Computed values

C2GaSeTi4 in P-6m2 by PET-MAD-S 1.6 (machine-learned potential) → lowest zone-center optical phonon frequency (negative if imaginary) 99.08 cm-1
FrKI2 in R-3m by PET-MAD-S 1.6 (machine-learned potential) → lowest zone-center optical phonon frequency (negative if imaginary) 32.67 cm-1
O12V6W in R-3 by PET-OMat-S (machine-learned potential) → lowest zone-center optical phonon frequency (negative if imaginary) 134.7 cm-1
Co2SnGe in P21/c by PBEsol → lowest zone-center optical phonon frequency (negative if imaginary) 90.62 cm-1
AuNiSb in F-43m by MACE-MPA-0 (machine-learned potential) → lowest zone-center optical phonon frequency (negative if imaginary) 93.29 cm-1
GaIr2W in P4/mmm by PET-OMAD-S (machine-learned potential) → lowest zone-center optical phonon frequency (negative if imaginary) 98.98 cm-1
Ag3Co3Cu in R3m by EAM (force field) → lowest zone-center optical phonon frequency (negative if imaginary) 40.54 cm-1
Mo4Nb3W4 in C2/m by PBEsol → lowest zone-center optical phonon frequency (negative if imaginary) 69.84 cm-1
BaMnO6W in P312 by SevenNet-l3i5 (machine-learned potential) → lowest zone-center optical phonon frequency (negative if imaginary) 80.18 cm-1
Hf2ZrNbN4 in I-4m2 by PBEsol → lowest zone-center optical phonon frequency (negative if imaginary) 128.7 cm-1
InAl3P2Sb2 in R3m by PBEsol → lowest zone-center optical phonon frequency (negative if imaginary) 40.38 cm-1
PdAu4Al in Amm2 by PBEsol → lowest zone-center optical phonon frequency (negative if imaginary) 65.49 cm-1